We ran r2SCAN on Hf2GeN4 in Pnma and found that its formation energy per atom is -1.28 eV atom⁻¹. We ran r²SCAN+U on Li₂MnO₆ in R3̄, rhombohedral and found that its net spin moment is 0.00 Bohr magnetons per atom. When NiTeO3 in Pnma is calculated with r²SCAN+U+rVV10, the average volume per atom is 11.6 Å3/atom. We ran r²SCAN+rVV10 on Co₅SiP₂ in P3̄m1, trigonal and found that its maximum local moment m_max is 0.74 μB, its magnetic polarization J is 0.00 T, its unsigned degree of spin polarisation at EF is 0.00 % and its lowest energy among non-FM spin configurations, referenced to FM is -17 meV per magnetic atom. When (CH₃F)₂(Cl₂) in P2₁/c, monoclinic is calculated with rev-vdW-DF2, the average volume per atom is 13.1 Å3/atom. When Sn₃MoAs₆ in P2₁, monoclinic is calculated with r²SCAN+rVV10, the average volume per atom is 21.7 Å3/atom. We ran r²SCAN+U on PdCu₂GeO₅ in P1̄, triclinic and found that its net spin moment is 0.00 Bohr magnetons per atom. We ran r2SCAN on VTaTi₂N₆ in P222₁, orthorhombic and found that its formation energy per atom is -1.32 eV atom⁻¹. When Al₅N₆ in Imm2, orthorhombic is calculated with GW (G₀W₀@HSE06), the computed electronic band gap is 2.74 eV. When Ho3Ru3InGa8 in Pm-3m is calculated with r2SCAN (remark: 4f moments left out), the net spin moment is 0.00 Bohr magnetons per atom. When Be₂Cu₂O₅ in C2, monoclinic is calculated with r2SCAN, the net spin moment is 0.00 Bohr magnetons per atom. When NiO in Fm3̄m, cubic is calculated with r²SCAN+U, the mass density is 6.78 g/cm3. As measured, NiO (Fm-3m) has a density of 6.67 g/cm³ (bunsenite).